Computed values

Task: estimate the r2SCAN+rVV10 result for the reaction Hf* + NbF5(g) → [1 Nb in Hf's place, with 1 F adsorbed]* + HfF4(g) at a top Hf atom (originally bonded to 6 O) on bare monoclinic HfO2(-111) (1.31 nm² cell) (remark: not checked against measurements).
Answer: energy change of the conversion reaction -0.68 eV

Task: estimate the transition-state theory on r2SCAN+rVV10 result for the reaction P=O + HF → P(F)-OH of one molecule with one P=O bond in borophosphosilicate glass with three B and two P to 14 Si (modelled as Si28B6P4O75) (at one 1.45 Å bond picked as typical, with the attacked P bonded to O at 1.45, O at 1.54, O at 1.57 and O at 1.60 Å, and the double bond's O to 1 P) (remark: not checked against measurements; the glass is a bond-switching model; other bonds change too; may be several orders of magnitude too high; the highest of 2 saddles; no tunnelling or back reaction).
Answer: intrinsic rate constant at 25 °C with the molecule in place at the bond (log10 of the value in s⁻¹) 3.8 and decadic logarithm of the rate in s⁻¹, normalised per bond, with the dissolved molecules in equilibrium with 1 bar of gas at 25 °C 0.6

Task: estimate the HSE06 result for Ta incorporated on the Zr sublattice (TaZr) in monoclinic ZrO2 (in its lowest form at each charge) (remark: not checked against measurements).
Answer: V_rel (q = 0) -2.2 Å3

Q: What does r2SCAN give for an O atom (bonded to 1 In, 1 Ga and 2 Zn at 1.87 to 2.14 Å) in InGaZnO4 in a low-density amorphous state at 5.53 g/cm³ (defect-free, quenched sample 8) (remark: such values missed their lab check; a learned potential made the glass)?
A: The oxygen-17 quadrupolar coupling C_Q is 3.17 MHz and the η (EFG) is 0.28.

Q: What does r2SCAN with spin–orbit coupling give for In3Cs2 (I4/mmm, tetragonal) (r2SCAN structure) (remark: its Fermi surface is small, so slight doping could change this greatly; it has a gap, or nearly one, in some functional, so may be no metal)?
A: The product of bulk resistivity and electron mean free path for current along a, with constant mean free path is 724 ×10⁻¹⁶ Ω m², the resistivity–mean free path product for transport along c, constant-λ approximation is 6090 ×10⁻¹⁶ Ω m² and the ρ0λ from the directionally averaged conductivity in the constant-mean-free-path approximation is 1030 ×10⁻¹⁶ Ω m².

Q: What does rev-vdW-DF2 give for the reaction CH3CO* + O* → CH2CO* + OH* on the Ir(211) surface (remark: the barrier may be too low, as DFT didn't follow the whole path)?
A: The C-H bond length in the transition state (breaking bond) is 1.67 Å, the H-O bond length in the transition state (forming bond) is 1.07 Å, the rigid-slab imaginary frequency at the first-order saddle point, given as a positive number is 68 cm⁻¹, the net Bader charge on the adsorbate in the activated complex is -0.95 e and the ΔE_ZPE‡ for the forward reaction is -0.09 eV.

Q: What does r2SCAN give for F on O's site next to F on O's site in alpha-quartz SiO2 (P3221) (in its lowest form at each charge) (remark: the pair may not be bound; not checked against measurements)?
A: The lowest eigenvalue of the elastic dipole tensor in charge state -2, with the Fermi level at the VBM (positive for lattice expansion) is -8.5 eV, the middle of the three eigenvalues of the elastic dipole P, charge state q = -2, Fermi level pinned at the VBM, P > 0 for expansion is -0.7 eV and the maximum eigenvalue of the elastic dipole tensor Pij for q = -2 and EF = E_VBM (positive = expansive) is 8.6 eV.

Task: estimate the rev-vdW-DF2 result for B substituting for one Si atom at a depth of 5.1 Å in Si/Ti-terminated Ti5Si3(0001) (remark: this method missed its lab check on pure metals).
Answer: substitutional impurity formation energy (μ_B set by gaseous BH3 minus 3/2 H2, μ_Si by bulk solid Si) 0.10 eV

Task: estimate the scalar-relativistic r2SCAN result for an isolated neutral Be–La atom pair (lowest electronic state found, the interaction energy over the bare nuclei's repulsion) (remark: not checked against measurements).
Answer: φ(r = 0.125 Å) 0.391, φ(r = 0.15 Å) 0.343, φ(r = 0.2 Å) 0.266, φ(r = 0.25 Å) 0.207, φ(r = 0.3 Å) 0.163 and φ(r = 0.35 Å) 0.133

Task: estimate the DD-RSH-CAM result for Pt on Cd's site in zinc-blende CdTe (F-43m).
Answer: shortest Pt–Te separation, defect charge +1 2.63 Å, off-centre displacement of the Pt atom at charge +1 0.06 Å, shortest Pt–Te separation, defect charge -1 2.65 Å, off-centre displacement of the Pt atom at charge -1 0.05 Å, shortest Pt–Te separation, defect charge -2 2.61 Å and off-centre displacement of the Pt atom at charge -2 0.08 Å

Task: estimate the PW6B95-D3(BJ)//ωB97X-D3(BJ) result for gas-phase abstraction from InF3 by SiH3 to form InF2 and SiH3F.
Answer: molar reaction enthalpy ΔrH at T = 298 K -208.4 kJ mol⁻¹

Q: What does r2SCAN give for Cl diffusing interstitially in cubic diamond (C) (path: the lowest for long-range travel, charge -1) (remark: a change of spin could lower the barrier; this method missed its lab check)?
A: The ΔVm (> 0 if the migration barrier rises under compression) is 1.3 Å3, the minimum ∂Em/∂ε_biax over orientations, (001) plane, tensile strain positive is -243 meV/%, the dE_m/dε for in-plane biaxial strain, (001) plane (ε > 0 in tension, max. over orientations) is 22 meV/%, the min. dE_m/dε over orientations (uniaxial stress ∥ [110], tensile ε > 0) is -152 meV/% and the highest change in migration barrier per unit tensile strain over all orientations, uniaxial stress along [110] is 122 meV/%.

Task: estimate the B2GP-PLYP-D3(BJ)//ωB97X-D3(BJ) result for the gas-phase ion-pair formation e⁻ + YCl3(NHMe2) → YCl2(NHMe2)⁺ + Cl⁻ + e⁻ (remark: not checked against measurements).
Answer: 0 K thermochemical threshold energy 7.65 eV

Q: What does ωB97M-V//ωB97X-D3(BJ) give for gas-phase abstraction from ScCl3 by CH3 to form ScCl2 and CH3Cl (remark: this method missed its lab check on transition metals' reaction enthalpies)?
A: The molar reaction enthalpy ΔrH at T = 298 K is 131.6 kJ mol⁻¹, the ΔGr at 1 bar and 100 °C is 133.0 kJ mol⁻¹, the ΔGr at 1 bar and 200 °C is 133.9 kJ mol⁻¹, the ΔGr at 1 bar and 300 °C is 135.0 kJ mol⁻¹ and the ΔGr at 1 bar and 400 °C is 136.3 kJ mol⁻¹.

Task: estimate the vdW-DF2 result for tBuCOOH adsorbed on Co(0001), with a full layer of H in fcc hollows (coverage 1.19 per nm², intact) (remark: not checked against measurements).
Answer: E_slab+ads − E_slab − E_ads,free -0.41 eV

Task: estimate the r2SCAN-D4//ωB97X-D3(BJ) result for the appearance of F⁺ from gaseous LuF2 under electron impact (co-products: LuF + 2 e⁻) (remark: not checked against measurements).
Answer: 0 K thermochemical threshold energy 23.71 eV

Q: What does PBEsol on r2SCAN+rVV10 geometries give for Mg in place of Al paired with Hf in place of Al at the 180° domain wall on (21-30) in wurtzite AlN (an IDB* with a kink every 2½ cells, whose step moves those kinks, charge 0, defect at (0.333, 0.667, 0) and (-0.333, 0.333, -0.5) of the non-polar parent's cell, one defect per 82 Å² of wall) (remark: not checked against measurements)?
A: The highest overall energy barrier for domain-wall motion past the defect in the easier direction is 1.031 eV, the highest overall energy barrier for domain-wall motion past the defect in the harder direction is 1.162 eV and the domain-wall motion barrier without the defect, for the same wall area is 0.940 eV.

Task: estimate the HSE06 ΔSCF on r2SCAN geometries result for an O atom (neighbours Zn at 1.94 Å (which has 4 O), Ga at 1.98 Å (5 O), Ga at 2.00 Å (5 O), In at 2.36 Å (6 O)) in amorphous In-Ga-Zn oxide (In:Ga:Zn = 2:2:1) (defect-free, quenched sample 4) (remark: not checked against measurements; a learned potential made the glass).
Answer: O 1s core-level binding energy shift relative to the O average in the defect-free film 0.33 eV

Q: What does r2SCAN+rVV10 give for the reaction Si-O + HCl → Si-Cl + H-O of one molecule with one Si-O bond in methyl-terminated OSG (SiCOH) with Me/Si ≈ 0.67 (Si27C18O45H54 cell) (at one 1.63 Å bond picked for a low transition state, with the attacked Si bonded to 3 O and 1 C, and the leaving O to 2 Si at an angle of 140° to the bond, at the transition state) (remark: the glass is a bond-switching model)?
A: The internuclear distance r between the attacked silicon and the leaving oxygen is 1.97 Å, the Si(attacked)–Cl(molecule) distance is 2.26 Å, the separation of the migrating hydrogen from the molecule-derived chlorine is 2.16 Å and the O(leaving)–H(transferred) distance is 0.98 Å.

Q: What does optB86b-vdW give for a bilayer of MoSSe (Se-Mo-S from the bottom) on WSe2 in AbA CaC stacking (sites lettered from the bottom, anions in capitals, strained to a common lattice) (remark: not checked against measurements)?
A: The Ev vs. top-surface vacuum level is -5.962 eV and the conduction band minimum relative to the top vacuum level is -4.699 eV.

Task: estimate the r2SCAN result for an extra Cu atom in amorphous SiOₓ with x = 1.5 (charge +1, mean over cells) (remark: not checked against measurements; the glass is a bond-switching model).
Answer: migration energy barrier to a distance of 10 Å, referenced to the lowest site 0.82 eV

Q: What does r2SCAN+rVV10 give for MgO in the rock-salt structure with Be occupying 2 of the 16 Mg sites in the cell (one quasi-random cell, (111) film clamped to the lattice of NbN, space group P1) (remark: not checked against measurements)?
A: The avg. bond distance for Be is 1.607 Å, the shortest nearest-neighbour bond length at Be sites is 1.575 Å, the ECoN(Be) is 3, the largest Be displacement magnitude u_max from ideal positions is 0.98 Å, the avg. bond distance for Mg is 2.138 Å and the shortest nearest-neighbour bond length at Mg sites is 2.006 Å.

Task: estimate the r2SCAN-D4//ωB97X-D3(BJ) result for the reaction Al(PH3)(g) + e⁻ → Al⁺(g) + PH3(g) + 2e⁻ (remark: not checked against measurements).
Answer: 0 K thermochemical threshold energy 6.62 eV

Q: What does ωB97M-V//PBE0-D3(BJ) give for the gas-phase reaction La(NiPr2)3 → LaH(NiPr2)2 + iPrN=CMe2 (remark: not checked against measurements; the saddle lies below the separated products)?
A: The ΔH^‡(298 K), single step is 86.7 kJ mol⁻¹, the Gibbs free energy of activation at 298 K and 1 bar (one step) is 91 kJ mol⁻¹, the Gibbs free energy of activation at 500 K and 1 bar (one step) is 91 kJ mol⁻¹ and the Gibbs free energy of activation at 700 K and 1 bar (one step) is 91 kJ mol⁻¹.

Task: estimate the ωB97M-V//ωB97X-D3(BJ) result for gaseous Al(acac) (name: (acetylacetonato)aluminium).
Answer: cation relaxation energy (E_relaxed − E_neutral geometry) -0.50 eV and ΔE_relax (anion, neutral geometry → anion geometry) -0.30 eV

Task: estimate the r2SCAN+rVV10 result for tetragonal (P42/nmc) Hf0.5Zr0.5O2 doped with Sn on 6.25% of the cation sites, plus uncompensated vacancies on 1.56% of the O sites (stress-free, one quasi-random Hf15Zr15Sn2O63 cell) (remark: not checked against measurements).
Answer: Hill average of the bulk modulus, KH 171 GPa and shear modulus (Voigt–Reuss–Hill average) 58 GPa

Task: estimate the HSE06 result for the Rh interstitial (Rh_i) in wurtzite GaN (net spin 0 μB at charge +3 and 1 μB at charge +2).
Answer: trap level Et − Ev (+3/+2) 0.97 eV and trap depth Ec − Et (+3/+2) 2.24 eV

Task: estimate the HISS result for Zr incorporated on the Si sublattice (ZrSi) in β-Si3N4 (net spin 1 μB at charge -1 and 0 μB at charge -2) (remark: such values missed their lab check).
Answer: emission FWHM at 0 K for hole capture in charge state -2 0.76 eV

Q: What does r2SCAN ΔSCF on r2SCAN+rVV10 geometries give for a Br atom (bonded to Ti, and to Al of the surface; one of 4 alike) of intact adsorbed TiBr4 on NiAl(110) (clean surface) (coverage 1.08 per nm²) (remark: its lab check passed, but had no case like this)?
A: The binding energy Eb of the bromine 3d5/2 level with respect to the Fermi energy after calibration to one experimental line is 68.98 eV.

Q: What does transition-state theory with Eckart tunneling on PW6B95-D3(BJ)//ωB97X-D3(BJ) give for the gas-phase silylation reaction SiH2I2 + SiH4 → SiH3SiH2I + HI (remark: not checked against measurements)?
A: The log10 k_HPL at 100 °C (k in cm³/molecule/s) is -39.2, the log10 k_HPL at 200 °C (k in cm³/molecule/s) is -33.6, the log10 k_HPL at 300 °C (k in cm³/molecule/s) is -29.8 and the log10 k_HPL at 400 °C (k in cm³/molecule/s) is -27.2.

Task: estimate the ωB97M-V//ωB97X-D3(BJ) result for the gas-phase silylation Ru(acac)2(CO)2 + Si2H6 → Ru(SiH3)(acac)(CO)2 + SiH3OC(CH3)(CHC(CH3)(O)) (acac: acetylacetonate) (remark: not checked against measurements; part of the path wasn't followed, so the barrier may be higher; a far lower saddle may exist).
Answer: enthalpy barrier at 298 K with respect to the free reactants on the singlet potential energy surface 126.1 kJ mol⁻¹

Task: estimate the rev-vdW-DF2 result for the reaction Ru(PhEt)(chd)* + O* → Ru(cyclo[C(CHCH3)CHCHCHCHCH])(chd)* + OH* on Ru(0001) (PhEt: ethylbenzene, chd: 1,3-cyclohexadiene).
Answer: C-H bond length in the transition state (breaking bond) 1.44 Å, H-O bond length in the transition state (forming bond) 1.35 Å, rigid-slab imaginary frequency at the first-order saddle point, given as a positive number 1486 cm⁻¹, net Bader charge on the adsorbate in the activated complex -0.84 e and ΔE_ZPE‡ for the forward reaction -0.16 eV